When AlHfTaO6 (P-31c) is calculated with DFT (PBE), the volume is 11 Å³/atom. We ran DFT (PBE) on C1b MnCoSb and found that its density is 7.94 g/cm³, its energy above competing phases is 23 meV/atom, its cohesive energy is 3.94 eV/atom and its states at Fermi level is 0.60 per eV per atom. When Li7 N6 U2 (Cmmm) is calculated with r2SCAN meta-GGA, the net magnetic moment is 0.0 μB/atom. When BaGaSiH (P3m1) is calculated with DFT (PBE), the formation energy is -0.4 eV/atom.